First-principles data

| crystal | symmetry | case | method | nearest-neighbor distance averaged over all atoms [Å] | average distance from the B site to the atoms in its nearest-neighbour shell [Å] |
|---|---|---|---|---|---|
| Y₂Cr₂B₃ | C2/m, monoclinic | at the lattice parameters of Y₂Cr₂C₃ | r2SCAN meta-GGA | 2.085 | 1.955 |